| Formula | Space group | System | experiment | Theory | Result |
|---|---|---|---|---|---|
| zinc blende cadmium monoxide | - | (110) surface plane, 3.6 Å thick film | bulk CdO (rocksalt, Fm-3m): smallest direct gap 2.3 eV (optical band gap) | PBE+D3(BJ) | theoretical smallest direct gap 1.053 eV |
| ZrSnS4 | P2/m | sheet, 1 layer | - | HSE06 | theoretical smallest direct gap 1.828 eV |
| nickel monosilicide (NiSi) | Pmmn | (010) surface plane, 4.9 Å thick film | - | PBE | mean distance to the nearest neighbour 2.319 Å; distance between the film's outermost nuclei 3.196 Å; shortest distance between two atoms 2.298 Å |
| NiAs-type vanadium monophosphide | - | - | - | r2SCAN | density of states within about 0.2 eV of the Fermi level 0.619 states/eV per atom |
| Ga₃P₂As | P4̄m2 | point defect Va(As)×, periodic cell with 24 atoms | - | HSE06+D3(BJ) | theoretical widest gap near the Fermi level 0.729 eV; theoretical gap between filled and empty levels 0.000 eV |
| α-PbO2-type tin(IV) oxide | Pbcn | (001) surface plane, 10.6 Å thick film | SnO2 (P42/mnm): electron affinity 4.3 eV | LDA | electron affinity 7.0 eV |
| In₂Al₄PAs₅ | Pm | - | - | PET-MAD-S 1.6 (machine-learned potential) | volume 24 Å³ per atom |
| CoMnSb₆ | C2/m | point defect Va(Sb)× (site 1 of 4), 32-atom supercell, referenced to the pure elements | - | MACE-MPA-0 (machine-learned potential) | formation energy 2.1 eV |